Computed values

Task: estimate the B2GP-PLYP-D3(BJ)//ωB97X-D3(BJ) result for gaseous AlCl(OtBu) (name: (tert-butoxo)chloroaluminium) (remark: not checked against measurements).
Answer: vertical IP 8.29 eV, AIE (cation rearranges) 7.00 eV, E(neutral) − E(anion) with both at the neutral equilibrium geometry 1.30 eV, adiabatic electron affinity Eea 1.83 eV and vertical detachment energy (VDE) of the anion 2.37 eV